{"formula": "CsCl-type TlBr", "sg": "Pm-3m", "xc": "r2SCAN0", "bulk modulus B [GPa]": 24, "experimental value": "bulk modulus = 22.5 GPa (298 K, adiabatic)"}